Mg2ZrIn (P4/mmm) was studied in DFT (r2SCAN) (remark: doubtful), where its c equals 8.409 Å.
Within DFT (r2SCAN), RbClF2 (R-3m) (remark: doubtful: two programs disagree under PBEsol) is found to have a c of 16.58 Å.